{"compound": "amorphous indium-zinc oxide (1:3 In:Zn)", "system": "O atom (bonded to 1 In and 3 Zn; 3.02 Å from the defect) at an O vacancy holding two H (charge 0; as two H on metals; the missing O was bonded to 1 In and 3 Zn; nearest metals Zn at 2.1 Å, Zn at 2.1 Å, Zn at 2.3 Å, In at 2.3 Å and Zn at 3.2 Å)", "method": "LAK on r²SCAN geometries", "remark": "such values missed their lab check; a learned potential made the glass", "¹⁷O quadrupolar coupling constant C_Q [MHz]": -1.16}